Formula; Symmetry; Theory; Volume [Å³ per atom]
La3ZnIn2; P4/mmm, No. 123; PET-OMat-S (machine-learned potential); 29.5
NaSr2O6I; Fm-3m, No. 225; DFT-LDA; 12.8
La3ZnN; R-3c, No. 167; r²SCAN; 25.8
Ga2Al3Sb5; Cm, No. 8; GGA-PBEsol; 29.0